Calculated properties

Rb2BiNbO6 (space group Fm-3m) by rSCAN -> electron effective mass 0.23 m_e
SrPbTi2O6 (space group P4/mmm), +0.75% biaxial strain in the (001) plane by DFT-PBE -> electron effective mass 0.65 m_e
AlGa$_{2}$PAs$_{2}$ (space group No. 119) by r²SCAN+D3(BJ) (remark: doubtful) -> electron effective mass 0.33 m_e
ZrSn$_{2}$S$_{5}$Se (space group No. 156) by GLLB-SC -> electron effective mass 0.54 m_e
SrCa3Zn2P4 (space group Amm2) by DFT-PBEsol (remark: doubtful: the gap is so narrow that the bands may be inverted) -> electron effective mass 0.52 m_e
WMoO6 (space group Pmm2), +1.5% uniaxial strain along [001] by PBE+rVV10L+U (remark: doubtful) -> electron effective mass 0.26 m_e
hafnium germanate (space group No. 115) by mBJ -> electron effective mass 0.36 m_e
BaZrSi2O7 (space group Imma) by DFT-PBEsol -> electron effective mass 0.88 m_e
HfSc$_{4}$GeSi$_{2}$O$_{14}$ (space group No. 8) by DFT-r2SCAN -> electron effective mass 2.36 m_e
Al$_{2}$B$_{4}$N$_{3}$P$_{3}$ (space group No. 38) by rev-vdW-DF2 -> electron effective mass 0.64 m_e
Al$_{8}$Se$_{5}$S$_{3}$ (space group No. 6), +2.4% biaxial strain in the (001) plane by PBE+D3 (remark: doubtful) -> electron effective mass 0.46 m_e
ZnCdSSe (space group No. 8), +3% biaxial strain in the (010) plane, other dimensions held by DFT-PBE -> electron effective mass 0.09 m_e
BaHgGeSe4 (space group Ama2), +5.4% shear strain between [001] and [010] by DFT-PBEsol -> electron effective mass 0.47 m_e
NbVAg$_{2}$O$_{6}$ (space group No. 225) by GLLB-SC (remark: doubtful) -> electron effective mass 0.56 m_e
LuYLa$_{2}$O$_{6}$ (space group No. 6), on the lattice of La2YScO6 by MS2 -> electron effective mass 0.60 m_e
corundum-type In2O3 (space group R-3c), -2.4% biaxial strain in the (0001) plane by GLLB-SC -> electron effective mass 0.24 m_e [lab value: unstrained In2O3 (cubic, Ia-3): electron mass = 0.3 m_e]